Computed values

r²SCAN+rVV10 gives BiCu₃O₂(SeO₃)₂Cl [Pmmn] an exfoliation energy of 43.4 meV/Å², an exfoliation energy of 88 meV/atom, a layer ionisation energy of 5.35 eV and a layer electron affinity of 4.35 eV.
r²SCAN gives a dilute Al solute in V8C7 [P4332] (remark: it replaces V) a heat of solution at saturation of 1.07 eV and a change of volume of 0.9 Å³ per solute atom.
r²SCAN+rVV10 with HSE06 band edges gives a N atom occupying a S lattice site (N_S) in GaS [P6̄m2] (2i, frac. coords. 2/3 1/3 0.15) an emission width at 300 K (electron capture at charge 0) of 0.28 eV.
r²SCAN+U+rVV10 gives VOCl(001) [Pmmn] (outermost layer Cl, subsurface V) a moment within spheres of topmost atoms (V) of 1.51 μB.
r²SCAN with HSE06 band edges gives a F atom occupying an O lattice site (F_O) in BaSr₂O₃ [P3̄m1] (Wyckoff 2d, x = 1/3, y = 2/3, z = 0.82, chemical potentials most favourable to this defect) (remark: further charges may be stable) a formation energy with Fermi level in mid gap of -1.22 eV.
HSE predicts that Ti on Ta's site in Ta2O3(TeO3)2 [P21/c] (site 4e at 0.37 0.0 0.6) has a transition level above valence band (+2/+1) of 1.02 eV, a transition level below conduction band (+2/+1) of 3.66 eV, a transition level above valence band (+1/-1) of 1.04 eV, a transition level below conduction band (+1/-1) of 3.64 eV, a transition level above valence band (-1/-2) of 4.47 eV and a transition level below conduction band (-1/-2) of 0.20 eV.
r²SCAN+rVV10 predicts that the neutral Ba vacancy (V_Ba) in BaBi₃ [Pm3̄m] (at the Ba-rich extreme) has a unrelaxed formation energy of 3.81 eV.
r²SCAN predicts that the (10-10) surface of TiCoGe [P-62m] (ending in Co over Ge) has a work function of 4.2 eV.
HSE predicts that a P atom occupying a S lattice site (P_S) in rock-salt BaS has a transition level above valence band (+3/0) of 0.93 eV, a transition level below conduction band (+3/0) of 2.19 eV, a transition level above valence band (0/-1) of 1.67 eV and a transition level below conduction band (0/-1) of 1.44 eV.
r²SCAN+rVV10 gives Ba₃Sn₂P₄(100) [P2₁/c] (outermost layer Ba (out of BaSn), subsurface half a plane of P, half a plane of P, Sn, 2 Ba, Sn (out of BaSn) and P) (remark: The ionisation energy lies outside the usual range, so it may be wrong) an outer atoms move out from slab middle (Ba) of -0.50 Å.
r²SCAN gives Ir₂Si(101) [Pnma] (outermost layer Si, subsurface Ir) an outer atoms move out from slab middle (Si) of -0.20 Å.
r²SCAN+rVV10 predicts that the (001) surface of Rb2Pd3Se4 [Fddd] (ending in Rb over 2 Se) has an outer atoms move out from slab middle (Rb) of 0.04 Å.